| Crystal | Symmetry | Case | Theory | Remark | Result |
|---|---|---|---|---|---|
| Zr₂ZnN | Cmcm | (001) facet, 4.4 Å film | DFT (PBEsol) | - | DOS near EF (about ±0.2 eV) 0.678 states/eV per atom |
| Sn3Si3N8 | Pm | - | PBEsol+D3(BJ) | - | formation energy -0.59 eV/atom |
| Hg₂Zn₃Se₂Te₃ | R3m | (112̄0) facet, 6.5 Å film | PBEsol+U | doubtful: it includes the strain energy of another functional's geometry | surface energy 0.30 J m-2 |
| K4BeAs2 | R-3m | Te substituting for As, 1 in 8 | optPBE-vdW | doubtful: it includes the strain energy of another functional's geometry | substitutional energy -0.01 eV |
| hexagonal perovskite Ba₅Nb₄O₁₅ | - | palladium atom occupying a niobium lattice site (3-fold site), 1 in 4 | r2SCAN meta-GGA | - | substitutional energy 10.63 eV |
| SrCaInN | Cmcm | - | r2SCAN meta-GGA | - | DOS near EF (about ±0.4 eV) 0.310 states/eV per atom |
| tetragonal PbTiO₃ | P4mm | ruthenium atom occupying a lead lattice site, 1 in 8 | r2SCAN meta-GGA | - | a 3.875 Å; c lattice constant 4.370 Å; average distance from the impurity site to the 8 nearest atoms 2.448 Å; atomic volume change ΔΩ/Ω0 -0.915 % |
| Y₃Cu₂Ga₉ | C2/m | - | DFT (PBEsol) | - | a 12.70 Å; lattice parameter b 9.815 Å; c lattice constant 4.129 Å |